At the vdW-DF2 level, neutral Sn on the S site (Sn$_{S}$) in Ta$_3$SnS$_6$ [No. 193] (40-atom cell, chemical potentials of the pure elements) (remark: doubtful: it includes the strain energy of another functional's geometry) shows a formation energy of 3.90 eV.
According to DFT-LDA, a neutral vacant N site (Va$_{N}$) (next to 4 In and 2 Sc) in ordered Sc$_{0.5}$In$_{0.5}$N [No. 59] (32-atom cell, chemical potentials of the pure elements) (remark: doubtful: it includes the strain energy of another functional's geometry) has a formation energy of 2.70 eV.